When W thermal ALD on W(110) with WOCl$_4$ as the precursor and Si$_2$H$_6$ as the co-reactant (doses: 10 Pa for 2 s then 100 Pa for 10 s, with 5 s purges) is calculated with a mean-field microkinetic model on r2SCAN+rVV10//rev-vdW-DF2 (worse than guessing on published processes) (remark: this model missed its lab check; some by-products' volatility is assumed; no growth of W, with solid SiO2 favoured; that may be false, as this functional puts deposition too far uphill), the net W deposition per ALD cycle at 100 °C is 0.0057 atoms/nm², the net W deposition per ALD cycle at 200 °C is 0.00 atoms/nm², the net W deposition per ALD cycle at 300 °C is 0.00 atoms/nm² and the net W deposition per ALD cycle at 400 °C is 0.00 atoms/nm².